Within PBEsol, Mg3BN3 in P4/mmm is found to have an elastic constant C33 of 271.4 GPa, an elastic constant C44 of 20.89 GPa, a Poisson's ratio (Hill average) of 0.313, a longitudinal speed of sound in a polycrystal of 8.228 km/s, a transverse speed of sound in a polycrystal of 4.292 km/s and an elastic Debye temperature of 649.9 K.
Within r2SCAN, In6AlSb7 in I-4m2, tetragonal is found to have a formation energy of -0.24 eV per atom.
PdCuAsS in P4/nmm, tetragonal was studied in HSE06 (remark: without LO-TO splitting), where its highest zone-center phonon frequency equals 323 cm⁻¹.
KNa2H3F6 in C2/m, monoclinic was studied in r2SCAN+D4, where its mean electronic relative permittivity equals 1.707 and its long-wavelength refractive index (mean over directions) equals 1.306.
Within PBEsol, Ga4Al3As7 in R3m, rhombohedral is found to have a computed band gap of 0.81 eV.
Within r2SCAN, Sc2HfZnN in P4/mmm is found to have a resistivity times mean free path, ρλ (along c) of 15.04 10⁻¹⁶ Ω m².
Sc4NiCu3 in P4/mmm, tetragonal was studied in PBEsol, where its resistivity at 300 K equals 20.9 μΩ cm.
NiAuBi3 in P2_1/m, monoclinic (+6.75% shear strain between [010] and [001]) was studied in HSE06, where its density of states within about 0.2 eV of the Fermi level equals 0.358 states/eV per atom, its energy relative to the unstrained cell equals 3.472 meV/atom and its shear stress equals 0.736 GPa.